Calculated properties

The reaction P(SiH3)3(g) → P(SiH3)2* + SiH3* (dissociative adsorption; P(SiH3)2 goes to the Si adatom and SiH3 to the Si rest atom) at an adatom and the nearest rest atom (bare Si and bare Si) on unpassivated Si(111)-2×2 surface with silicon adatoms (1.54 nm² surface cell) was studied in HSE06-D3(BJ)//r2SCAN+rVV10 (remark: not checked against measurements; its electronic state is in doubt; the surface has already gained unpaired spins), where its pre-reaction adsorption energy, negative when bound equals -1.48 eV.

Within HSE06-D3(BJ)//r2SCAN+rVV10, the etch step (*O)3SiF + H2O(g) → (*O)2SiF(OH) + *OH (H2O breaking the Si-O back bond; biaxially strained by +2%) on low-cristobalite SiO2(101) carrying 4.9 single silanol (≡Si–OH) sites per nm² (1.70 nm² surface cell) (remark: not checked against measurements) is found to have an initial-state adsorption energy E_ad (negative for binding) of -0.68 eV, a reaction energy from separated reactants to product of 0.35 eV and a reaction energy at the most favourable site found (product relative to separated reactants) of -0.05 eV.

Within RPBE//r2SCAN+rVV10, the etch step (*Ge)SiH2(OH) + HCl(g) → *GeH + SiH2Cl(OH)(g) (HCl breaking the last Si-Ge back bond) on H-covered Ge(111) with one adatom bound to each topmost Ge (1.25 nm² surface cell) (remark: not checked against measurements) is found to have an initial-state adsorption energy E_ad (negative for binding) of -0.03 eV, a reaction energy ΔE_r (free reactants → free products) of -0.84 eV, an E(adsorbed products) − E(separated reactants) of -0.68 eV and a desorption energy of the gas-phase product of -0.15 eV.

Within r2SCAN+rVV10, the reaction N-GaEt2* + N2H4 → N-GaEt(NHNH2)* + C2H6 (co-reactant's ligand exchange; following N-H* + GaEt3 → N-GaEt2* + C2H6; the grafted Ga is bonded to one N and one NH2 of the surface) on β-Si3N4(0001) surface with 6.0 NH2/nm² and 6.0 NH/nm² (1.50 nm² supercell) (remark: not checked against measurements) is found to have a reactant E_ad (negative for exothermic adsorption) of -0.59 eV, a reaction energy after byproduct desorption, relative to the separated reactants of -0.61 eV, an E_rxn at the preferred site among those considered (non-interacting reactants to non-interacting products) of -1.10 eV, a ΔE_rxn from separated reactants to products still adsorbed on the surface of -0.90 eV and a gaseous product desorption energy of 0.29 eV.

The reaction S-H* + ZnEt2 → S-ZnEt* + C2H6 (first ligand exchange) on sphalerite-type ZnS(110) carrying one H2S per surface Zn atom, one in three dissociated to SH and H (1.22 nm² surface cell) was studied in HSE06-D3(BJ)//r2SCAN+rVV10 (remark: not checked against measurements; the reference surface relaxed to a lower form), where its pre-reaction adsorption energy, negative when bound equals -0.78 eV, its net reaction energy including product desorption, from separated reactants to separated products equals -2.32 eV, its energy change from the separated reactants to the separated products, at the energetically preferred site found equals -2.71 eV, its reaction energy to the adsorbed product state, referenced to the separated reactants, before desorption equals -2.62 eV and its product desorption energy equals 0.30 eV.

The reaction O-H* + VCl4 → O-VCl3* + HCl (first ligand exchange) on hydroxylated α-Al2O3(0001), with 15.3 bridging OH per nm² (1.37 nm² cell) was studied in r2SCAN+rVV10 (remark: not checked against measurements; other bonds change too), where its pre-reaction adsorption energy, negative when bound equals -1.78 eV, its net reaction energy including product desorption, from separated reactants to separated products equals -0.84 eV, its reaction energy to the adsorbed product state, referenced to the separated reactants, before desorption equals -1.34 eV and its product desorption energy equals 0.50 eV.

The ligand transfer F* + Al(CH3)2(OCH3) → OCH3* + AlF(CH3)2, which hands OCH3 to a top Zn atom (originally bonded to 4 F and 1 O) on fluorinated wurtzite ZnO (10-10) surface with an F coverage of 11.9 nm⁻² (1.34 nm² surface cell) was studied in RPBE//r2SCAN+rVV10 (remark: not checked against measurements; the surface is metastable, as it has a lower form), where its binding energy of the reactant on the surface before reaction (negative if bound) equals -0.82 eV.

The etch step (*Ge)2(*SiH)Ge• + CF4(g) → (*Ge)2(*SiH)GeF + CF3(g) (the dangling bond taking F from CF4) on Si0.5Ge0.5(100)-(2×1), with one H on each dimer atom (1.22 nm² cell) was studied in r2SCAN+rVV10 (remark: not checked against measurements; one random arrangement of the alloy), where its initial-state adsorption energy E_ad (negative for binding) equals -0.19 eV, its reaction energy ΔE_r (free reactants → free products) equals 0.66 eV, its E(adsorbed products) − E(separated reactants) equals 0.42 eV and its desorption energy of the gas-phase product equals 0.24 eV.

The reaction O-H* + SiBr4 → O-SiBr3* + HBr (first ligand exchange) on hydroxylated monoclinic HfO2(-111), with 2.3 terminal OH and 2.3 bridging OH per nm² (1.31 nm² cell) was studied in HSE06-D3(BJ)//r2SCAN+rVV10 (remark: not checked against measurements), where its reactant E_ad (negative for exothermic adsorption) equals -2.05 eV, its E_rxn at the preferred site among those considered (non-interacting reactants to non-interacting products) equals -1.64 eV and its ΔE_rxn from separated reactants to products still adsorbed on the surface equals -1.13 eV.

The reaction O-SnI3* + H2O → O-SnI2(OH)* + HI (co-reactant's ligand exchange; following O-H* + SnI4 → O-SnI3* + HI; the grafted Sn is bonded to one O and one OH of the surface) on hydroxylated bixbyite In2O3(111) with 3.4 bridging OH/nm² (1.78 nm² surface cell) was studied in r2SCAN+rVV10 (remark: not checked against measurements), where its pre-reaction adsorption energy, negative when bound equals -1.11 eV, its net reaction energy including product desorption, from separated reactants to separated products equals 0.75 eV, its reaction energy to the adsorbed product state, referenced to the separated reactants, before desorption equals 0.27 eV and its product desorption energy equals 0.48 eV.